Relaxed structures from a DFT study of Zn at the coincidence interface of Ir(111) with N-terminated TiN(111)

They can include metastable forms and reference structures, such as a clean host or a free molecule. Learned potentials proposed many of the starting structures, and made any amorphous part.

A periodic cell (Ir93N52Ti39Zn), relaxed in r2SCAN with the first 42 atoms held:
185
Lattice="10.8748 0 0 -5.4374 9.4178 0 0.0246 1.0838 21.7513" pbc="T T T"
Ti 7.55 0.943 17.796
Ti -0.409 1.743 17.827
Ti 2.505 2.425 17.762
Ti 5.468 3.04 17.786
Ti 0.479 4.67 17.812
Ti 3.389 5.272 17.8
Ti 1.255 7.512 17.805
Ti 4.16 8.182 17.803
Ti -3.866 8.955 17.81
Ti -0.899 9.644 17.826
Ti 8.428 3.881 17.874
Ti 6.262 5.952 17.871
Ti -1.74 6.808 17.893
N 5.825 1.366 18.747
N 0.884 2.955 18.691
N 3.794 3.553 18.684
N -2.586 10.158 18.69
N 8.801 2.199 18.814
N 6.695 4.219 18.769
N -1.159 5.136 18.775
N 1.765 5.807 18.752
N 4.616 6.474 18.802
N -3.465 7.292 18.777
N -0.461 7.974 18.8
N 5.375 9.483 18.754
N 2.506 8.688 18.97
Ir 9.23 3.09 20.644
Ir 5.172 5.687 20.643
Ir -1.414 7.909 20.645
Ir 1.109 3.146 20.675
Ir 3.842 3.274 20.67
Ir 6.533 3.368 20.664
Ir -0.319 5.431 20.665
Ir 2.393 5.567 20.666
Ir 1.184 7.924 20.712
Ir 3.858 7.929 20.713
Ir 6.763 7.881 20.669
Ir 2.51 10.25 20.707
Ir 5.287 10.157 20.667
Ir -2.848 10.258 20.674
Ir -0.138 10.369 20.663
Ir 7.953 5.562 20.823
Ir -0.231 1.309 1.112
Ir 2.491 1.34 1.101
Ir 7.89 1.319 1.106
Ir 5.185 1.37 1.108
Ir -1.6 3.644 1.147
Ir 1.109 3.661 1.112
Ir 3.825 3.706 1.114
Ir 6.524 3.719 1.148
Ir -0.199 6.026 1.109
Ir 2.486 6.029 1.14
Ir 5.218 6.075 1.106
Ir -4.26 8.4 1.109
Ir -1.558 8.414 1.114
Ir 1.125 8.408 1.137
Ir 3.867 8.395 1.133
Ir -2.895 6.066 1.151
Ir 9.286 0.547 3.326
Ir 1.127 0.558 3.33
Ir 3.838 0.56 3.339
Ir 6.567 0.552 3.317
Ir -0.24 2.903 3.334
Ir 2.478 2.909 3.337
Ir 5.213 2.904 3.347
Ir 7.923 2.899 3.337
Ir 1.136 5.261 3.333
Ir 3.86 5.273 3.339
Ir 6.577 5.259 3.333
Ir -2.946 7.614 3.347
Ir -0.219 7.622 3.347
Ir 2.499 7.618 3.324
Ir 5.222 7.62 3.317
Ir -1.589 5.254 3.357
Ir 3.841 2.117 5.544
Ir 2.497 4.487 5.545
Ir -1.58 6.833 5.548
Ir 1.134 6.842 5.548
Ir 1.133 2.125 5.567
Ir 6.556 2.117 5.559
Ir 9.284 2.117 5.562
Ir -0.213 4.476 5.559
Ir 5.215 4.467 5.556
Ir 7.939 4.468 5.568
Ir 3.863 6.833 5.56
Ir 6.581 6.825 5.551
Ir -2.956 9.19 5.56
Ir -0.241 9.189 5.555
Ir 2.489 9.189 5.562
Ir 5.205 9.188 5.556
Ir 3.873 3.669 7.73
Ir 2.519 6.093 7.746
Ir -0.255 1.34 7.775
Ir 7.909 1.315 7.78
Ir 2.447 1.366 7.807
Ir 5.157 1.354 7.776
Ir 6.581 3.642 7.792
Ir -1.559 3.671 7.775
Ir 1.186 3.736 7.781
Ir -2.924 6.014 7.769
Ir 5.245 5.991 7.752
Ir -0.203 6.072 7.771
Ir -4.346 8.382 7.782
Ir -1.63 8.406 7.78
Ir 1.115 8.436 7.774
Ir 3.86 8.414 7.772
Ir 6.386 0.71 9.934
Ir 8.143 2.725 9.945
Ir -0.04 2.946 9.947
Ir 6.696 5.072 9.933
Ir -1.495 5.229 9.938
Zn 3.937 5.194 9.922
Ir 1.226 5.411 9.932
Ir -3.027 7.527 9.939
Ir -0.268 7.705 9.938
Ir 2.5 7.889 9.935
Ir 3.624 0.55 9.969
Ir 2.662 3.038 9.961
Ir 5.148 7.431 9.961
Ir -4.58 9.858 9.958
N 3.725 3.627 11.689
N 5.911 1.413 11.759
N 8.749 2.166 11.778
N 0.768 2.867 11.808
N 6.656 4.404 11.817
N 4.611 6.549 11.767
N 2.558 8.678 11.772
N 5.443 9.457 11.751
N 2.981 0.671 11.868
N -1.299 5.084 11.913
N 1.653 5.751 11.864
N -3.315 7.276 11.9
N -0.374 7.925 11.909
Ti 4.24 1.928 12.625
Ti 7.095 2.696 12.714
Ti 2.055 4.04 12.715
Ti 4.97 4.842 12.733
Ti 1.274 1.164 12.766
Ti -0.886 3.358 12.784
Ti 7.903 5.58 12.807
Ti 0.003 6.227 12.8
Ti 2.917 7.004 12.756
Ti 5.844 7.753 12.765
Ti -2.027 8.427 12.808
Ti 0.899 9.164 12.772
Ti 3.778 9.914 12.783
N 7.532 0.956 14.079
N -0.43 1.694 14.084
N 2.505 2.417 14.066
N 5.431 3.125 14.052
N 8.351 3.86 14.115
N 0.408 4.585 14.119
N 3.356 5.307 14.075
N 6.265 6.04 14.111
N 1.27 7.483 14.114
N 4.191 8.211 14.077
N -3.771 8.935 14.114
N -0.824 9.656 14.101
N -1.675 6.757 14.156
Ti 3.775 3.618 15.235
Ti 5.861 1.412 15.261
Ti 8.745 2.155 15.299
Ti 0.8 2.903 15.27
Ti 6.69 4.333 15.307
Ti -1.265 5.08 15.334
Ti 1.722 5.8 15.291
Ti 4.618 6.54 15.293
Ti -3.366 7.258 15.327
Ti -0.385 7.949 15.329
Ti 2.529 8.68 15.299
Ti 5.402 9.445 15.291
Ti -2.504 10.144 15.265
N 1.243 1.214 16.45
N 4.182 1.916 16.437
N 2.107 4.105 16.443
N 7.11 2.636 16.488
N -0.841 3.385 16.486
N 5.022 4.816 16.467
N 7.939 5.55 16.528
N 0.016 6.287 16.5
N 2.933 7.004 16.504
N 5.834 7.731 16.497
N -2.097 8.45 16.485
N 0.845 9.169 16.502
N 3.755 9.899 16.509

A periodic cell (Ir93N52Ti39Zn), relaxed in r2SCAN with the first 42 atoms held:
185
Lattice="10.8748 0 0 -5.4374 9.4178 0 0.0246 1.0838 21.7513" pbc="T T T"
Ti 7.55 0.943 17.796
Ti -0.409 1.743 17.827
Ti 2.505 2.425 17.762
Ti 5.468 3.04 17.786
Ti 0.479 4.67 17.812
Ti 3.389 5.272 17.8
Ti 1.255 7.512 17.805
Ti 4.16 8.182 17.803
Ti -3.866 8.955 17.81
Ti -0.899 9.644 17.826
Ti 8.428 3.881 17.874
Ti 6.262 5.952 17.871
Ti -1.74 6.808 17.893
N 5.825 1.366 18.747
N 0.884 2.955 18.691
N 3.794 3.553 18.684
N -2.586 10.158 18.69
N 8.801 2.199 18.814
N 6.695 4.219 18.769
N -1.159 5.136 18.775
N 1.765 5.807 18.752
N 4.616 6.474 18.802
N -3.465 7.292 18.777
N -0.461 7.974 18.8
N 5.375 9.483 18.754
N 2.506 8.688 18.97
Ir 9.23 3.09 20.644
Ir 5.172 5.687 20.643
Ir -1.414 7.909 20.645
Ir 1.109 3.146 20.675
Ir 3.842 3.274 20.67
Ir 6.533 3.368 20.664
Ir -0.319 5.431 20.665
Ir 2.393 5.567 20.666
Ir 1.184 7.924 20.712
Ir 3.858 7.929 20.713
Ir 6.763 7.881 20.669
Ir 2.51 10.25 20.707
Ir 5.287 10.157 20.667
Ir -2.848 10.258 20.674
Ir -0.138 10.369 20.663
Ir 7.953 5.562 20.823
Ir -0.236 1.308 1.111
Ir 2.487 1.341 1.103
Ir 7.886 1.318 1.107
Ir 5.181 1.37 1.11
Ir -1.605 3.643 1.146
Ir 1.104 3.661 1.11
Ir 3.82 3.704 1.115
Ir 6.519 3.718 1.148
Ir -0.203 6.026 1.107
Ir 2.481 6.028 1.138
Ir 5.213 6.075 1.107
Ir -4.265 8.401 1.11
Ir -1.562 8.414 1.116
Ir 1.12 8.406 1.137
Ir 3.861 8.393 1.133
Ir -2.899 6.065 1.152
Ir 6.558 0.55 3.318
Ir 9.277 0.545 3.326
Ir 1.117 0.557 3.331
Ir 3.828 0.559 3.345
Ir -0.249 2.902 3.332
Ir 2.469 2.908 3.338
Ir 5.202 2.902 3.347
Ir 7.915 2.898 3.336
Ir 1.126 5.261 3.33
Ir 3.851 5.272 3.339
Ir 6.568 5.259 3.331
Ir -0.226 7.62 3.348
Ir 2.491 7.615 3.325
Ir 5.212 7.618 3.318
Ir -1.595 5.256 3.353
Ir -2.957 7.614 3.35
Ir 2.479 4.489 5.539
Ir -1.593 6.834 5.549
Ir 1.116 2.125 5.566
Ir 3.824 2.124 5.555
Ir 6.545 2.114 5.557
Ir 9.271 2.114 5.561
Ir -0.228 4.478 5.555
Ir 5.2 4.47 5.553
Ir 7.931 4.473 5.56
Ir 1.126 6.838 5.558
Ir 3.848 6.825 5.565
Ir 6.564 6.822 5.555
Ir -2.972 9.193 5.565
Ir -0.252 9.184 5.552
Ir 2.476 9.184 5.562
Ir 5.19 9.182 5.557
Ir 5.144 1.337 7.748
Ir 3.836 3.711 7.737
Ir 6.577 3.664 7.747
Ir -0.274 1.333 7.775
Ir 7.902 1.31 7.779
Ir 2.419 1.373 7.813
Ir -1.571 3.668 7.774
Ir 1.173 3.746 7.786
Ir -2.944 6.014 7.774
Ir 5.207 5.984 7.777
Ir -0.224 6.076 7.773
Ir 2.515 6.085 7.781
Ir -4.357 8.379 7.776
Ir -1.649 8.411 7.781
Ir 1.101 8.436 7.783
Ir 3.847 8.398 7.776
Ir 6.389 0.681 9.946
Ir 8.134 2.713 9.95
Ir -0.063 2.925 9.941
Zn 5.185 2.998 9.913
Ir 6.689 5.086 9.945
Ir -1.511 5.225 9.939
Ir 1.204 5.406 9.931
Ir -3.046 7.537 9.94
Ir -0.296 7.709 9.936
Ir 2.493 7.84 9.934
Ir 3.588 0.567 9.968
Ir 2.632 3.118 9.961
Ir 5.101 7.353 9.951
Ir -4.636 9.809 9.957
N 3.773 3.586 11.669
N 4.63 6.567 11.747
N 5.911 1.424 11.793
N 8.76 2.163 11.783
N 0.793 2.867 11.785
N 6.674 4.392 11.841
N 1.664 5.755 11.84
N 2.564 8.673 11.76
N 5.447 9.458 11.766
N 2.994 0.679 11.879
N -1.286 5.081 11.911
N -3.31 7.285 11.903
N -0.373 7.923 11.908
Ti 4.244 1.901 12.726
Ti 2.102 4.043 12.673
Ti 4.973 4.881 12.664
Ti 2.933 6.996 12.733
Ti 1.285 1.171 12.755
Ti 7.126 2.69 12.758
Ti -0.861 3.356 12.784
Ti 7.92 5.584 12.797
Ti 0.017 6.224 12.799
Ti 5.858 7.767 12.775
Ti -2.02 8.43 12.81
Ti 0.904 9.161 12.764
Ti 3.779 9.912 12.785
N 7.539 0.951 14.085
N -0.42 1.696 14.082
N 2.515 2.421 14.063
N 5.444 3.124 14.074
N 8.366 3.861 14.117
N 0.423 4.584 14.108
N 3.37 5.302 14.053
N 6.272 6.042 14.108
N 1.279 7.479 14.108
N 4.195 8.21 14.076
N -3.763 8.937 14.118
N -0.814 9.648 14.11
N -1.672 6.755 14.155
Ti 3.791 3.624 15.233
Ti 5.875 1.401 15.28
Ti 8.758 2.158 15.306
Ti 0.82 2.908 15.259
Ti 6.686 4.329 15.302
Ti -1.267 5.076 15.331
Ti 1.72 5.797 15.283
Ti 4.622 6.54 15.286
Ti -3.362 7.255 15.326
Ti -0.383 7.952 15.326
Ti 2.538 8.676 15.293
Ti 5.407 9.448 15.291
Ti -2.508 10.139 15.277
N 4.186 1.917 16.439
N 2.113 4.107 16.439
N 1.248 1.215 16.451
N 7.117 2.636 16.492
N -0.835 3.385 16.484
N 5.026 4.819 16.467
N 7.945 5.551 16.528
N 0.024 6.284 16.495
N 2.937 7.001 16.499
N 5.836 7.73 16.494
N -2.095 8.447 16.488
N 0.849 9.165 16.506
N 3.76 9.898 16.51

A periodic cell (Ir92N52Ti39Zn), relaxed in r2SCAN with the first 42 atoms held:
184
Lattice="10.8748 0 0 -5.4374 9.4178 0 0.0246 1.0838 21.7513" pbc="T T T"
Ti 7.55 0.943 17.796
Ti -0.409 1.743 17.827
Ti 2.505 2.425 17.762
Ti 5.468 3.04 17.786
Ti 0.479 4.67 17.812
Ti 3.389 5.272 17.8
Ti 1.255 7.512 17.805
Ti 4.16 8.182 17.803
Ti -3.866 8.955 17.81
Ti -0.899 9.644 17.826
Ti 8.428 3.881 17.874
Ti 6.262 5.952 17.871
Ti -1.74 6.808 17.893
N 5.825 1.366 18.747
N 0.884 2.955 18.691
N 3.794 3.553 18.684
N -2.586 10.158 18.69
N 8.801 2.199 18.814
N 6.695 4.219 18.769
N -1.159 5.136 18.775
N 1.765 5.807 18.752
N 4.616 6.474 18.802
N -3.465 7.292 18.777
N -0.461 7.974 18.8
N 5.375 9.483 18.754
N 2.506 8.688 18.97
Ir 9.23 3.09 20.644
Ir 5.172 5.687 20.643
Ir -1.414 7.909 20.645
Ir 1.109 3.146 20.675
Ir 3.842 3.274 20.67
Ir 6.533 3.368 20.664
Ir -0.319 5.431 20.665
Ir 2.393 5.567 20.666
Ir 1.184 7.924 20.712
Ir 3.858 7.929 20.713
Ir 6.763 7.881 20.669
Ir 2.51 10.25 20.707
Ir 5.287 10.157 20.667
Ir -2.848 10.258 20.674
Ir -0.138 10.369 20.663
Ir 7.953 5.562 20.823
Ir -0.235 1.309 1.113
Ir 2.488 1.339 1.101
Ir 7.887 1.318 1.106
Ir 5.182 1.367 1.109
Ir 1.106 3.66 1.11
Ir 3.821 3.703 1.112
Ir 6.523 3.719 1.147
Ir -0.204 6.024 1.111
Ir 2.482 6.027 1.139
Ir 5.217 6.074 1.108
Ir -4.263 8.398 1.112
Ir -1.563 8.41 1.117
Ir 1.122 8.405 1.137
Ir 3.864 8.392 1.134
Ir -1.605 3.645 1.15
Ir -2.901 6.061 1.154
Ir 6.561 0.546 3.32
Ir 9.278 0.542 3.326
Ir 1.119 0.555 3.328
Ir 3.832 0.555 3.338
Ir -0.246 2.899 3.329
Ir 2.471 2.906 3.338
Ir 5.204 2.897 3.341
Ir 7.917 2.891 3.34
Ir 1.131 5.26 3.33
Ir 3.854 5.27 3.332
Ir 6.57 5.251 3.34
Ir 2.494 7.613 3.327
Ir 5.216 7.616 3.318
Ir -1.589 5.247 3.368
Ir -2.953 7.613 3.359
Ir -0.221 7.618 3.351
Ir 3.827 2.116 5.548
Ir 2.492 4.482 5.539
Ir 5.22 4.47 5.536
Ir -1.59 6.824 5.543
Ir 1.124 2.122 5.565
Ir 6.545 2.111 5.565
Ir 9.278 2.112 5.562
Ir -0.216 4.474 5.564
Ir 7.933 4.459 5.573
Ir 1.132 6.833 5.565
Ir 3.853 6.821 5.567
Ir 6.568 6.815 5.56
Ir -2.968 9.185 5.565
Ir -0.255 9.187 5.561
Ir 2.478 9.182 5.561
Ir 5.194 9.178 5.556
Ir 3.861 3.7 7.698
Ir -0.257 1.34 7.778
Ir 7.898 1.31 7.775
Ir 2.44 1.352 7.787
Ir 5.129 1.357 7.785
Ir 6.559 3.64 7.793
Ir -1.559 3.656 7.782
Ir 1.182 3.737 7.772
Ir -2.938 6.003 7.771
Ir 5.217 5.965 7.78
Ir -0.222 6.066 7.771
Ir 2.523 6.068 7.789
Ir -4.36 8.372 7.775
Ir -1.646 8.394 7.775
Ir 1.105 8.432 7.775
Ir 3.852 8.397 7.774
Ir 3.581 0.525 9.947
Ir 6.372 0.728 9.936
Ir 8.15 2.7 9.944
Ir 0.013 2.923 9.936
Ir 6.692 5.058 9.937
Ir -1.498 5.207 9.935
Ir 1.204 5.434 9.931
Ir 5.083 7.336 9.945
Ir -3.06 7.517 9.938
Ir -0.291 7.708 9.932
Ir 2.489 7.885 9.933
Zn 2.97 3.226 9.982
Ir -4.637 9.81 9.954
N 2.987 0.726 11.845
N 5.907 1.418 11.769
N 8.755 2.163 11.773
N 0.799 2.894 11.802
N 3.733 3.612 11.778
N 6.665 4.408 11.811
N 1.652 5.752 11.844
N 4.627 6.568 11.753
N 2.56 8.68 11.763
N 5.444 9.465 11.763
N -1.291 5.09 11.91
N -3.312 7.283 11.9
N -0.381 7.933 11.904
Ti 1.279 1.196 12.737
Ti 4.251 1.943 12.674
Ti 7.104 2.697 12.717
Ti 2.077 4.064 12.736
Ti 4.965 4.87 12.662
Ti 2.928 6.996 12.726
Ti -0.871 3.36 12.761
Ti 7.914 5.59 12.815
Ti 0.005 6.238 12.806
Ti 5.855 7.775 12.763
Ti -2.031 8.458 12.795
Ti 0.9 9.166 12.762
Ti 3.773 9.914 12.79
N 7.535 0.958 14.079
N -0.426 1.704 14.081
N 2.504 2.418 14.086
N 5.446 3.132 14.066
N 8.357 3.864 14.112
N 0.413 4.588 14.12
N 3.365 5.316 14.067
N 6.27 6.045 14.11
N -1.675 6.767 14.148
N 1.274 7.483 14.108
N 4.193 8.214 14.075
N -3.767 8.946 14.11
N -0.823 9.659 14.103
Ti 3.787 3.626 15.239
Ti 5.87 1.403 15.27
Ti 8.748 2.163 15.298
Ti 0.804 2.908 15.269
Ti 6.688 4.336 15.302
Ti -1.263 5.08 15.331
Ti 1.719 5.809 15.294
Ti 4.62 6.546 15.283
Ti -3.359 7.261 15.326
Ti -0.39 7.951 15.324
Ti 2.531 8.681 15.294
Ti 5.407 9.448 15.29
Ti -2.508 10.146 15.27
N 4.185 1.92 16.438
N 2.111 4.11 16.442
N 1.244 1.217 16.451
N 7.114 2.638 16.487
N -0.839 3.388 16.486
N 5.025 4.82 16.466
N 7.94 5.555 16.526
N 0.019 6.289 16.499
N 2.936 7.006 16.502
N 5.836 7.734 16.493
N -2.097 8.452 16.486
N 0.847 9.169 16.503
N 3.757 9.901 16.506

A periodic cell (Ir92N52Ti39Zn), relaxed in r2SCAN with the first 42 atoms held:
184
Lattice="10.8748 0 0 -5.4374 9.4178 0 0.0246 1.0838 21.7513" pbc="T T T"
Ti 7.55 0.943 17.796
Ti -0.409 1.743 17.827
Ti 2.505 2.425 17.762
Ti 5.468 3.04 17.786
Ti 0.479 4.67 17.812
Ti 3.389 5.272 17.8
Ti 1.255 7.512 17.805
Ti 4.16 8.182 17.803
Ti -3.866 8.955 17.81
Ti -0.899 9.644 17.826
Ti 8.428 3.881 17.874
Ti 6.262 5.952 17.871
Ti -1.74 6.808 17.893
N 5.825 1.366 18.747
N 0.884 2.955 18.691
N 3.794 3.553 18.684
N -2.586 10.158 18.69
N 8.801 2.199 18.814
N 6.695 4.219 18.769
N -1.159 5.136 18.775
N 1.765 5.807 18.752
N 4.616 6.474 18.802
N -3.465 7.292 18.777
N -0.461 7.974 18.8
N 5.375 9.483 18.754
N 2.506 8.688 18.97
Ir 9.23 3.09 20.644
Ir 5.172 5.687 20.643
Ir -1.414 7.909 20.645
Ir 1.109 3.146 20.675
Ir 3.842 3.274 20.67
Ir 6.533 3.368 20.664
Ir -0.319 5.431 20.665
Ir 2.393 5.567 20.666
Ir 1.184 7.924 20.712
Ir 3.858 7.929 20.713
Ir 6.763 7.881 20.669
Ir 2.51 10.25 20.707
Ir 5.287 10.157 20.667
Ir -2.848 10.258 20.674
Ir -0.138 10.369 20.663
Ir 7.953 5.562 20.823
Ir -0.231 1.311 1.112
Ir 2.491 1.343 1.104
Ir 7.89 1.32 1.108
Ir 5.185 1.369 1.111
Ir -1.599 3.648 1.15
Ir 1.109 3.664 1.113
Ir 3.825 3.708 1.113
Ir 6.525 3.721 1.149
Ir -0.2 6.031 1.113
Ir 2.484 6.033 1.142
Ir 5.219 6.077 1.106
Ir -4.261 8.403 1.113
Ir -1.558 8.414 1.119
Ir 1.124 8.414 1.144
Ir 3.864 8.395 1.136
Ir -2.894 6.067 1.155
Ir 9.284 0.548 3.325
Ir 1.125 0.562 3.334
Ir 3.834 0.565 3.347
Ir 6.562 0.56 3.328
Ir -0.239 2.905 3.336
Ir 2.478 2.913 3.342
Ir 5.207 2.909 3.346
Ir 7.923 2.902 3.335
Ir 1.136 5.263 3.335
Ir 3.862 5.274 3.339
Ir 6.579 5.261 3.338
Ir 2.5 7.615 3.335
Ir 5.222 7.621 3.316
Ir -1.589 5.256 3.364
Ir -2.948 7.618 3.353
Ir -0.224 7.622 3.366
Ir 6.556 2.11 5.549
Ir 1.131 2.131 5.571
Ir 3.841 2.136 5.563
Ir 9.284 2.119 5.565
Ir -0.214 4.48 5.559
Ir 2.503 4.495 5.551
Ir 5.223 4.477 5.565
Ir 7.936 4.469 5.579
Ir -1.589 6.832 5.571
Ir 1.136 6.842 5.566
Ir 3.857 6.835 5.559
Ir 6.573 6.825 5.556
Ir -2.963 9.195 5.569
Ir -0.25 9.196 5.565
Ir 2.48 9.191 5.559
Ir 5.201 9.187 5.558
Ir -0.249 1.341 7.776
Ir 7.897 1.334 7.775
Ir 2.446 1.384 7.812
Ir 5.15 1.367 7.783
Ir -1.562 3.677 7.796
Ir 3.897 3.716 7.76
Ir 6.58 3.663 7.792
Ir 1.204 3.758 7.786
Ir -2.932 6.01 7.773
Ir 5.198 6.003 7.77
Ir -0.21 6.077 7.783
Ir 2.53 6.099 7.782
Ir -4.351 8.368 7.789
Ir -1.644 8.417 7.791
Ir 1.103 8.447 7.78
Ir 3.849 8.421 7.769
Ir 6.385 0.72 9.93
Ir 8.226 2.669 9.945
Ir 0.028 2.929 9.945
Ir 2.781 3.151 9.936
Ir -1.49 5.215 9.933
Ir 1.252 5.412 9.927
Ir 5.078 7.4 9.934
Ir -3.036 7.521 9.925
Ir -0.295 7.702 9.937
Ir 2.485 7.891 9.937
Ir 3.6 0.584 9.972
Zn 6.62 5.031 9.958
Ir -4.62 9.807 9.963
N 3.734 3.612 11.675
N 4.65 6.528 11.716
N 5.912 1.399 11.762
N 8.752 2.154 11.792
N 0.771 2.864 11.811
N 6.656 4.402 11.841
N 1.653 5.752 11.847
N 2.557 8.671 11.767
N 5.436 9.45 11.755
N 2.973 0.664 11.863
N -1.295 5.079 11.907
N -3.319 7.247 11.886
N -0.383 7.919 11.906
Ti 4.232 1.916 12.62
Ti 7.082 2.685 12.695
Ti 2.07 4.04 12.684
Ti 4.957 4.834 12.684
Ti 2.938 6.982 12.71
Ti 5.856 7.743 12.749
Ti 1.269 1.162 12.763
Ti -0.887 3.352 12.775
Ti 7.898 5.559 12.797
Ti 0.001 6.222 12.798
Ti -2.037 8.417 12.807
Ti 0.898 9.148 12.774
Ti 3.778 9.899 12.797
N 5.427 3.116 14.047
N 7.53 0.951 14.079
N -0.428 1.691 14.085
N 2.507 2.413 14.061
N 8.351 3.855 14.113
N 0.412 4.581 14.116
N 3.364 5.302 14.054
N 6.271 6.039 14.113
N 1.275 7.474 14.105
N 4.194 8.198 14.068
N -3.769 8.929 14.11
N -0.826 9.646 14.1
N -1.674 6.753 14.157
Ti 3.778 3.612 15.23
Ti 5.862 1.401 15.259
Ti 8.746 2.149 15.299
Ti 0.802 2.903 15.265
Ti 6.687 4.329 15.299
Ti -1.263 5.08 15.335
Ti 1.725 5.796 15.278
Ti 4.618 6.541 15.283
Ti -3.366 7.255 15.324
Ti -0.387 7.944 15.328
Ti 2.531 8.672 15.294
Ti 5.406 9.438 15.292
Ti -2.505 10.138 15.263
N 1.244 1.212 16.448
N 4.182 1.914 16.434
N 2.108 4.103 16.438
N 7.109 2.633 16.485
N -0.841 3.382 16.484
N 5.021 4.813 16.461
N 7.938 5.546 16.526
N 0.018 6.284 16.497
N 2.934 6.999 16.5
N 5.835 7.726 16.495
N -2.095 8.447 16.485
N 0.847 9.165 16.501
N 3.755 9.895 16.507

A periodic cell (Ir92N52Ti39Zn), relaxed in r2SCAN with the first 42 atoms held:
184
Lattice="10.8748 0 0 -5.4374 9.4178 0 0.0246 1.0838 21.7513" pbc="T T T"
Ti 7.55 0.943 17.796
Ti -0.409 1.743 17.827
Ti 2.505 2.425 17.762
Ti 5.468 3.04 17.786
Ti 0.479 4.67 17.812
Ti 3.389 5.272 17.8
Ti 1.255 7.512 17.805
Ti 4.16 8.182 17.803
Ti -3.866 8.955 17.81
Ti -0.899 9.644 17.826
Ti 8.428 3.881 17.874
Ti 6.262 5.952 17.871
Ti -1.74 6.808 17.893
N 5.825 1.366 18.747
N 0.884 2.955 18.691
N 3.794 3.553 18.684
N -2.586 10.158 18.69
N 8.801 2.199 18.814
N 6.695 4.219 18.769
N -1.159 5.136 18.775
N 1.765 5.807 18.752
N 4.616 6.474 18.802
N -3.465 7.292 18.777
N -0.461 7.974 18.8
N 5.375 9.483 18.754
N 2.506 8.688 18.97
Ir 9.23 3.09 20.644
Ir 5.172 5.687 20.643
Ir -1.414 7.909 20.645
Ir 1.109 3.146 20.675
Ir 3.842 3.274 20.67
Ir 6.533 3.368 20.664
Ir -0.319 5.431 20.665
Ir 2.393 5.567 20.666
Ir 1.184 7.924 20.712
Ir 3.858 7.929 20.713
Ir 6.763 7.881 20.669
Ir 2.51 10.25 20.707
Ir 5.287 10.157 20.667
Ir -2.848 10.258 20.674
Ir -0.138 10.369 20.663
Ir 7.953 5.562 20.823
Ir -0.225 1.311 1.113
Ir 2.497 1.343 1.104
Ir 7.895 1.323 1.108
Ir 5.192 1.375 1.111
Ir -1.597 3.647 1.149
Ir 1.115 3.664 1.111
Ir 3.832 3.709 1.115
Ir -0.193 6.03 1.111
Ir 2.492 6.032 1.14
Ir 5.225 6.077 1.107
Ir -4.256 8.403 1.11
Ir -1.552 8.417 1.116
Ir 1.131 8.411 1.138
Ir 3.872 8.398 1.135
Ir 6.532 3.723 1.151
Ir -2.889 6.068 1.153
Ir 1.135 0.566 3.335
Ir 3.846 0.566 3.346
Ir 6.576 0.553 3.321
Ir 9.295 0.55 3.325
Ir -0.228 2.91 3.329
Ir 2.491 2.918 3.333
Ir 7.936 2.901 3.346
Ir 1.147 5.269 3.335
Ir 3.873 5.279 3.338
Ir 6.588 5.271 3.341
Ir -2.936 7.622 3.348
Ir 2.509 7.621 3.328
Ir 5.231 7.627 3.316
Ir 5.222 2.904 3.355
Ir -1.577 5.261 3.358
Ir -0.208 7.627 3.354
Ir 2.517 4.5 5.544
Ir -1.569 6.842 5.55
Ir 1.157 2.136 5.56
Ir 3.856 2.136 5.562
Ir 6.574 2.122 5.565
Ir 9.298 2.126 5.556
Ir -0.199 4.487 5.556
Ir 5.231 4.469 5.552
Ir 7.955 4.476 5.568
Ir 1.154 6.849 5.562
Ir 3.878 6.838 5.566
Ir 6.583 6.825 5.55
Ir -2.949 9.198 5.564
Ir -0.229 9.199 5.563
Ir 2.507 9.194 5.565
Ir 5.219 9.198 5.572
Ir 7.938 1.32 7.777
Ir -0.205 1.371 7.76
Ir 2.488 1.395 7.789
Ir 5.182 1.371 7.789
Ir -1.538 3.674 7.773
Ir 3.901 3.72 7.759
Ir 6.599 3.656 7.793
Ir 1.216 3.754 7.776
Ir -2.916 6.034 7.766
Ir 5.247 5.988 7.764
Ir -0.196 6.085 7.771
Ir 2.548 6.102 7.78
Ir -4.321 8.391 7.772
Ir -1.63 8.43 7.787
Ir 1.13 8.45 7.778
Ir 3.897 8.416 7.801
Ir 6.416 0.722 9.931
Ir 8.186 2.703 9.948
Ir 0.014 2.989 9.923
Ir 2.746 3.118 9.931
Ir 6.715 5.068 9.935
Ir -1.497 5.224 9.936
Ir 1.248 5.428 9.931
Ir -3.033 7.531 9.931
Ir -0.286 7.723 9.932
Ir 2.497 7.867 9.934
Ir 3.6 0.566 9.963
Ir 5.06 7.237 9.97
Zn -4.935 9.736 9.975
N 3.71 3.598 11.663
N 2.887 0.68 11.83
N 5.897 1.396 11.75
N 8.746 2.15 11.789
N 0.76 2.82 11.791
N 6.648 4.397 11.802
N 4.606 6.532 11.774
N 2.547 8.659 11.772
N 5.413 9.426 11.848
N -1.307 5.077 11.914
N 1.636 5.751 11.851
N -3.337 7.266 11.887
N -0.396 7.92 11.902
Ti 4.208 1.895 12.596
Ti 7.077 2.685 12.699
Ti 2.044 4.029 12.671
Ti 4.926 4.816 12.653
Ti 2.91 6.978 12.744
Ti 1.238 1.164 12.843
Ti -0.887 3.348 12.776
Ti 7.896 5.573 12.813
Ti -0.015 6.227 12.807
Ti 5.835 7.746 12.764
Ti -2.059 8.434 12.78
Ti 0.883 9.148 12.77
Ti 3.758 9.898 12.793
N 5.418 3.115 14.037
N 7.516 0.944 14.082
N -0.449 1.691 14.096
N 2.491 2.408 14.059
N 8.338 3.854 14.109
N 0.401 4.573 14.111
N 3.349 5.292 14.058
N 6.257 6.031 14.116
N -1.69 6.755 14.148
N 1.259 7.472 14.109
N 4.174 8.194 14.093
N -3.777 8.921 14.122
N -0.845 9.652 14.083
Ti 3.761 3.601 15.212
Ti 5.851 1.402 15.257
Ti 8.736 2.151 15.295
Ti 0.79 2.907 15.278
Ti 6.676 4.33 15.298
Ti -1.279 5.075 15.333
Ti 1.707 5.791 15.283
Ti 4.614 6.522 15.292
Ti -3.369 7.26 15.323
Ti -0.4 7.941 15.32
Ti 2.511 8.669 15.303
Ti 5.388 9.433 15.307
Ti -2.509 10.134 15.271
N 4.177 1.913 16.434
N 2.102 4.101 16.439
N 1.238 1.211 16.453
N 7.098 2.63 16.482
N -0.849 3.384 16.486
N 5.017 4.811 16.461
N 7.933 5.542 16.526
N 0.01 6.283 16.497
N 2.927 6.995 16.5
N 5.827 7.722 16.498
N -2.101 8.446 16.488
N 0.836 9.165 16.5
N 3.746 9.894 16.512
